{"compound": "CH₃NCH(a) → CH₂NCH(a) + H(a) on the Pt(111) facet", "method": "harmonic transition-state theory on rev-vdW-DF2", "remark": "this method missed its lab check on barriers", "log10 of the forward rate constant in s⁻¹ at 200 °C": 4.9, "log10 of the forward rate constant in s⁻¹ at 300 °C": 6.1, "log10 of the forward rate constant in s⁻¹ at 400 °C": 7.0, "common logarithm of the rate constant of the back reaction in s⁻¹ per site, at 300 °C and unit coverages": 7.5}
{"compound": "clean Rh(111)", "system": "band of the antisymmetric N-C stretch of CH3 bonded to N (mixed with the rock of CH3 bonded to N; the lower in wavenumber of 2 such; one mode per cell) at the reacting site before the step NMe2* + H* → HNMe2 (earlier: HNMe2 dissociates at a bond to H), supercell cross-section 1.0 nm²", "method": "rev-vdW-DF2", "mean internuclear distance r of the bonds taking part in the stretch [Å]": 1.471}